Calculated properties

At the PET-OMat-S (machine-learned potential) level, Mn3Ge (Pm-3m) shows an atomic volume of 12.2 Å³/atom.